| compound | space group | system | method | C_Q(⁶⁹Ga) [MHz] | EFG asymmetry (V_xx − V_yy)/V_zz | ∫(ρ↑ − ρ↓) dV over the atom's Voronoi cell [electrons] | s-orbital spin population in the atom's PAW sphere [electrons] | p-orbital spin population in the atom's PAW sphere [electrons] | d-orbital spin population in the atom's PAW sphere [electrons] |
|---|---|---|---|---|---|---|---|---|---|
| wurtzite GaN | P63mc | S on N's site next to a vacancy of Ga, charge 0, spin 1, about C1 symmetry, nucleus: Ga with 4 N at 1.93 to 1.96 Å, 1.93 Å from the atom with the most spin, the higher in isotropic coupling's size of 2 such | HSE06 hybrid DFT | 10.4 | 0.15 | -0.007 | -0.006 | -0.012 | 0.008 |